Simulation summary

ordered CdS0.625Se0.125Te0.25 in P2/m, No. 10 by r2SCAN -> volumetric mass density 6.381 g/cm^3, nearest-neighbor distance averaged over all atoms 2.778 Å, cell length a 6.939 Å, cell length b 3.992 Å, c lattice constant 13.30 Å, conventional unit-cell parameter β 100.1 °
Cu4Sn2Sr in I4/mcm, No. 140, -1.2% biaxial strain in the (001) plane by HSE12s -> calculated band gap 0.0 eV
Co3GeSi in Cmcm, No. 63, spins ferromagnetic by PBEsol -> near-Fermi-level density of states (DOS, window half-width ≈ 0.4 eV) 0.771 states/eV per atom, spin polarization P close to the Fermi level -19.71 %, maximum atom-resolved spin moment 0.586 μB
AsMg2N3 in Cmce, No. 64, on the lattice of Mg2PN3 by DSH -> calculated band gap 4.6 eV
Ti2CoPt2Si4 in P-3m1 by r2SCAN -> elastic stiffness constant C33 244.8 GPa, elastic stiffness constant C44 40.19 GPa, Poisson's ratio (Hill) 0.361, longitudinal sound velocity vl (polycrystalline) 5.565 km/s, transverse sound velocity vt of the polycrystalline aggregate 2.594 km/s, Debye temperature ΘD from the average sound velocity 348.4 K
C6H15Cl3CuN2O in Pna2_1, No. 33, at 1.5 GPa by LDA (remark: doubtful: the run may have ended in a false, metastable or unconverged electronic or spin state) -> maximum atom-resolved spin moment 0.000 μB
Fr4ZnP2 in R-3m by PBEsol -> ΔEf -0.3 eV/atom
Cu4PbS4Se2Si in Cm, No. 8 by HISS (remark: doubtful) -> calculated band gap 0.3 eV
LaPbPd6 in P4/mmm, No. 123 by MACE-MPA-0 (machine-learned potential) -> wavenumber of the lowest-lying optical phonon at the Brillouin zone centre (negative if imaginary) 68.79 cm⁻¹
Co2Si3Zr in I4/mmm, No. 139 by PBEsol -> volume 14 Å³/atom
Ge2Hf3 in P4/mbm, No. 127, at 7.5 GPa by MS-PBEl -> near-Fermi-level density of states (DOS, window half-width ≈ 0.2 eV) 0.669 states/eV per atom
V3Se in I-42m, +4.5% uniaxial strain along [001] by AM05 -> near-Fermi-level density of states (DOS, window half-width ≈ 0.4 eV) 0.960 states/eV per atom
Mg3Lu4Ga in P4/mmm, on the lattice of Mg3Y4Ga by r2SCAN -> reflectance (589 nm) 58.49 %, refractive index at 589 nm 2.117, extinction coefficient κ (λ = 589 nm) 3.268, refractive index at 193 nm 0.983, extinction coefficient κ (λ = 193 nm) 1.944
AgCoCu in I4mm, No. 107, at 8 GPa by r2SCAN -> near-Fermi-level density of states (DOS, window half-width ≈ 0.2 eV) 0.693 states/eV per atom, Fermi-surface average of vF 4.046 10⁵ m/s, spin polarization P close to the Fermi level -60.89 %, maximum atom-resolved spin moment 1.926 μB
OPtTi3 in Pm-3m, No. 221 by SevenNet-0 (machine-learned potential) -> G_VRH 29.33 GPa, Hill-averaged Young's modulus 83.30 GPa, elastic stiffness constant C11 191.7 GPa, elastic stiffness constant C12 164.9 GPa, elastic stiffness constant C44 49.19 GPa, Poisson's ratio (Hill) 0.420
Cs4CdZnGe2 in C2/m by r2SCAN -> volume 40 Å³/atom
NbV5W4 in P4/mmm, No. 123 by HSE06 -> volume 15 Å³/atom
AlLiScSn in Pmmm, No. 47 by PBEsol -> bulk modulus B 66 GPa
Ca3PClBr2 in P4/mmm by SevenNet-0+D3(BJ) (machine-learned potential) (remark: without LO-TO splitting) -> ω_max(Γ) 256 cm⁻¹
AsCaGaO in P6_3mc, No. 186, +0.75% shear strain between [0001] and [1-100] by PBEsol+D3(BJ) -> calculated Eg (direct) 1.570 eV
Al3Nb2Ni in R-3m, No. 166 by LDA (remark: doubtful: it includes the strain energy of another functional's geometry) -> ΔEf -0.5 eV/atom
Br3HfRb in P6_3/mmc, No. 194 by rev-vdW-DF2 (remark: doubtful: it includes the strain energy of another functional's geometry) -> ΔEf -1.5 eV/atom
BiCuGeSe in R3m, No. 160 by PBEsol -> volume 25 Å³/atom
AgCoIrTi in P4_222, No. 93 by PET-OMat-S (machine-learned potential) -> volume 15 Å³/atom
AlIn2PdRh2Zr3 in Amm2, No. 38, +2% biaxial strain in the (001) plane by r2SCAN -> volume 19 Å³/atom
Al3Au2Zn in Pn-3m, No. 224 by HSE06 (remark: doubtful) -> near-Fermi-level density of states (DOS, window half-width ≈ 0.4 eV) 0.316 states/eV per atom
wurtzite ZnTe in P63mc, -1.5% biaxial strain in the (11-20) plane by PBEsol -> hole conductivity effective mass (directional harmonic mean) 0.247 m₀, strain energy per atom 4.174 meV/atom, average in-plane normal stress (+ tensile, − compressive) -1.440 GPa [measured: unstrained ZnTe (phase not stated): hole mass 0.6 m_e (weighted average)]
Sr2NiO3Br in P4/nmm, on the lattice of Sr2NiO3Cl by PBEsol -> elastic stiffness constant C13 65.20 GPa, elastic stiffness constant C33 95.49 GPa, elastic stiffness constant C44 51.12 GPa, maximum atom-resolved spin moment 0.604 μB, Poisson's ratio (Hill) 0.274, longitudinal sound velocity vl (polycrystalline) 5.229 km/s
C6Ta5V in C2/m, No. 12 by PET-MAD-S 1.6 (machine-learned potential) -> wavenumber of the lowest-lying optical phonon at the Brillouin zone centre (negative if imaginary) 39.13 cm⁻¹
TiNbSi4 in C2/m, +3% biaxial strain in the (001) plane, other dimensions held by BLYP -> calculated band gap 0.0 eV
S2Sb in C2/m, No. 12, +3% biaxial strain in the (001) plane, other dimensions held by r2SCAN+D3(BJ) -> nearest-neighbor distance averaged over all atoms 2.330 Å, shortest S–X distance (X in the first shell) 2.066 Å, maximum first-shell S–neighbour separation r_max 2.782 Å
Ga2Mn in P4/mmm, No. 123 by r2SCAN -> volume 16 Å³/atom